At the PBEsol (partly with r²SCAN force constants) + T-matrix and Boltzmann transport level, an O(C) center in 3C-silicon carbide (space group F-43m) (charge +2, no free-carrier scattering, 1e20 defects/cm³) (remark: the same calculation in r2SCAN missed its lab check on dopants that give free carriers) shows an average phonon-defect scattering rate at 2 THz due to the mass difference only of 0.0015 ns⁻¹, an average phonon-defect scattering rate at 3 THz due to the mass difference only of 0.0081 ns⁻¹, an average phonon-defect scattering rate at 4 THz due to the mass difference only of 0.028 ns⁻¹, an average phonon-defect scattering rate at 6 THz due to the mass difference only of 0.18 ns⁻¹, an average phonon-defect scattering rate at 8 THz due to the mass difference only of 0.87 ns⁻¹ and an average phonon-defect scattering rate at 12 THz due to the mass difference only of 0.71 ns⁻¹.